According to a mean-field microkinetic model on optB88-vdW//rev-vdW-DF2 (worse than guessing on published processes), thermal ALD of NiSi on Ni/Si-terminated NiSi(111) from Ni(dmap)2, then SiH3CH3 (doses: 10 Pa for 2 s then 100 Pa for 10 s, with 5 s purges, dmap: 1-dimethylamino-2-propoxide) (remark: this model missed its lab check; the precursor already loosens a ligand as it lands; the model has no sink for the precursor's carbon, so any that stays limits growth; saturation is unsure, as dense layers rebuild the surface; no growth of NiSi, with solid C favoured; that may be false, as this functional puts deposition too far uphill; not yet steady) has a net Ni gain per ALD cycle at a substrate temperature of 200 °C of 0.014 atoms/nm² and a net Si gain per ALD cycle at a substrate temperature of 200 °C of 0.0059 atoms/nm².